First-principles data

Within r2SCAN+rVV10, MgBe3Se4 [#215] is found to have a D_calc of 3.97 g/cm^3, an energy above the convex hull of competing phases of 82 meV/atom and an atomisation energy per atom of 4.03 eV per atom.
Hf2Zr2Os2PdPtSb4 [#160] was studied in DFT (r2SCAN), where its D_calc equals 11.12 g/cm^3, its energy above the convex hull of competing phases equals 6 meV/atom and its atomisation energy per atom equals 5.86 eV per atom.
Within DFT (r2SCAN), Pd2MoO4 [#15] is found to have a D_calc of 7.10 g/cm^3, an energy above the convex hull of competing phases of 38 meV/atom, an atomisation energy per atom of 4.91 eV per atom and an electronic density of states at the Fermi level N(EF) of 0.16 per eV per atom.
Ag2GeTe3 [#9] was studied in DFT (r2SCAN), where its D_calc equals 5.94 g/cm^3 and its atomisation energy per atom equals 2.83 eV per atom.
Ag5In2O6 [#162] was studied in DFT (r2SCAN), where its D_calc equals 7.81 g/cm^3, its energy above the convex hull of competing phases equals 27 meV/atom, its atomisation energy per atom equals 3.57 eV per atom and its electronic density of states at the Fermi level N(EF) equals 0.45 per eV per atom.
Within DFT (r2SCAN), KNaS [#62] is found to have a D_calc of 2.09 g/cm^3, an energy above the convex hull of competing phases of -27 meV/atom and an atomisation energy per atom of 2.92 eV per atom.
YAlSi [#63] was studied in DFT (r2SCAN), where its D_calc equals 4.07 g/cm^3, its energy above the convex hull of competing phases equals -10 meV/atom, its atomisation energy per atom equals 4.79 eV per atom and its electronic density of states at the Fermi level N(EF) equals 0.28 per eV per atom.
Within DFT (r2SCAN), HoRh4B4 [P42/nmc] is found to have a D_calc of 9.89 g/cm^3, an energy above the convex hull of competing phases of 17 meV/atom and an electronic density of states at the Fermi level N(EF) of 0.47 per eV per atom.
TaNb2MoS2 [P4mm] was studied in DFT (PBEsol), where its D_calc equals 9.04 g/cm^3, its energy above the convex hull of competing phases equals 100 meV/atom and its electronic density of states at the Fermi level N(EF) equals 0.59 per eV per atom.
Rb4Th2(P2Se6)3 [#2] was studied in r2SCAN+rVV10, where its D_calc equals 4.64 g/cm^3, its energy above the convex hull of competing phases equals -31 meV/atom and its atomisation energy per atom equals 3.77 eV per atom.
When V2O5 (Pmmn) is measured, the density is 3.357 g/cm³. V2O5 [#9] was studied in r2SCAN+U, where its D_calc equals 3.21 g/cm^3 and its energy above the convex hull of competing phases equals 15 meV/atom.
Within DFT (r2SCAN), Li4Y2Zr3N7 [#164] is found to have a D_calc of 5.24 g/cm^3, an energy above the convex hull of competing phases of 13 meV/atom, an atomisation energy per atom of 5.62 eV per atom and an electronic density of states at the Fermi level N(EF) of 0.11 per eV per atom.
CaHf5TiTaCo7Sb8 [#160] was studied in DFT (r2SCAN), where its D_calc equals 9.65 g/cm^3, its energy above the convex hull of competing phases equals 9 meV/atom, its atomisation energy per atom equals 5.01 eV per atom and its electronic density of states at the Fermi level N(EF) equals 0.08 per eV per atom.
Within r2SCAN+rVV10, Li4ZnP2 [#9] is found to have a D_calc of 2.60 g/cm^3, an energy above the convex hull of competing phases of 9 meV/atom and an atomisation energy per atom of 2.90 eV per atom.
In experiments on MgCu2 (Fd-3m), the density is 5.76 g/cm³ (single crystal, 298 K). Within DFT (PBEsol), MgCu2 [#227] is found to have a D_calc of 6.03 g/cm^3 and an electronic density of states at the Fermi level N(EF) of 0.41 per eV per atom.
In the lab, AlSb (F-43m) shows a cohesive energy of 3.6 eV per atom. In the lab, AlSb (cubic, F-43m) shows a density of 4.26 g/cm³ (298 K). AlSb [#136] was studied in r2SCAN+rVV10, where its D_calc equals 4.03 g/cm^3, its energy above the convex hull of competing phases equals 84 meV/atom and its atomisation energy per atom equals 3.42 eV per atom.
SrMg2F6 [Pnma] was studied in DFT (r2SCAN), where its D_calc equals 3.63 g/cm^3, its energy above the convex hull of competing phases equals 12 meV/atom and its atomisation energy per atom equals 5.12 eV per atom.
Within DFT (r2SCAN), Li3Ag2F4 [#166] is found to have a D_calc of 5.63 g/cm^3, an energy above the convex hull of competing phases of 11 meV/atom, an atomisation energy per atom of 3.94 eV per atom and an electronic density of states at the Fermi level N(EF) of 0.03 per eV per atom.
Within DFT (r2SCAN), Li3LaTi2Nb2O12 [#146] is found to have a D_calc of 4.85 g/cm^3, an energy above the convex hull of competing phases of 40 meV/atom and an atomisation energy per atom of 6.30 eV per atom.
In7Ir9S24 [#146] was studied in r2SCAN+rVV10, where its D_calc equals 7.34 g/cm^3, its energy above the convex hull of competing phases equals 59 meV/atom and its atomisation energy per atom equals 4.56 eV per atom.
Within DFT (PBEsol), Ti3Cr2Ge3 [#193] is found to have a D_calc of 6.85 g/cm^3, an energy above the convex hull of competing phases of 34 meV/atom and an electronic density of states at the Fermi level N(EF) of 0.61 per eV per atom.
When CaAl2O4 (orthorhombic) is measured, the density is 2.98 g/cm³ (single crystal). CaAl2O4 [#11] was studied in DFT (r2SCAN), where its D_calc equals 3.63 g/cm^3, its energy above the convex hull of competing phases equals -11 meV/atom and its atomisation energy per atom equals 6.27 eV per atom.
Sm2B4O9 [P-1] was studied in DFT (r2SCAN), where its D_calc equals 5.63 g/cm^3 and its energy above the convex hull of competing phases equals 4 meV/atom.
Hf3V4N8 [#194] was studied in DFT (r2SCAN), where its D_calc equals 9.21 g/cm^3, its energy above the convex hull of competing phases equals 137 meV/atom and its atomisation energy per atom equals 6.53 eV per atom.
Within r2SCAN+U, Na14Cu7Ti5Sn2O28 [#12] is found to have a D_calc of 4.63 g/cm^3 and an energy above the convex hull of competing phases of 37 meV/atom.
Ti8O5N3F8 [Pm] was studied in DFT (r2SCAN), where its D_calc equals 3.96 g/cm^3, its energy above the convex hull of competing phases equals 141 meV/atom and its atomisation energy per atom equals 6.03 eV per atom.
Within DFT (r2SCAN), Li2ZnS2 [P3m1] is found to have a D_calc of 2.88 g/cm^3, an energy above the convex hull of competing phases of 42 meV/atom and an atomisation energy per atom of 3.36 eV per atom.
CsBiInCl6 [#216] was studied in DFT (r2SCAN), where its D_calc equals 3.56 g/cm^3, its energy above the convex hull of competing phases equals 114 meV/atom, its atomisation energy per atom equals 2.85 eV per atom and its electronic density of states at the Fermi level N(EF) equals 0.23 per eV per atom.
Within DFT (r2SCAN), Na2AlTaO5 [#9] is found to have a D_calc of 5.14 g/cm^3, an energy above the convex hull of competing phases of 20 meV/atom and an atomisation energy per atom of 5.94 eV per atom.
Within r2SCAN+rVV10, Cs3RbSiTe4 [#218] (NM calculation) is found to have a D_calc of 4.07 g/cm^3 and an atomisation energy per atom of 3.03 eV per atom.
Within DFT (r2SCAN), SnMoO4 [#88] is found to have a D_calc of 5.43 g/cm^3, an energy above the convex hull of competing phases of 148 meV/atom and an atomisation energy per atom of 5.22 eV per atom.
Within DFT (r2SCAN), LuAu3O6 [C2/m] is found to have a D_calc of 10.30 g/cm^3, an energy above the convex hull of competing phases of -25 meV/atom and an atomisation energy per atom of 4.28 eV per atom.